First-principles data

compound & system & functional & remark & log10 of the uptake rate ratio of Ru(0001) to Ta$_{2}$O$_{5}$ at 250 °C & log10 of the uptake rate ratio of Ru(0001) to Ta$_{2}$O$_{5}$ at 350 °C \\
\hline
clean Ru(0001) vs. amorphous Ta$_{2}$O$_{5}$ with 4.7 OH/nm² & initial uptake of tricarbonyl(trimethylenemethane)ruthenium after the inhibitor aniline (100 Pa; a full layer wherever it stays), precursor pressure of 10 Pa & transition-state theory on optB88-vdW//r²SCAN+rVV10 (no better than guessing on published processes) & r2SCAN+rVV10 missed its lab check on sticking probabilities; first steps on ideal surfaces, not a film's selectivity; one patch of a glass that a learned potential made; the slab has a lower form; this approach missed its lab check on selectivity; uptake on Ru(0001) may be too high; uptake on Ta2O5 may be too low & 22.1 & 19.3 \\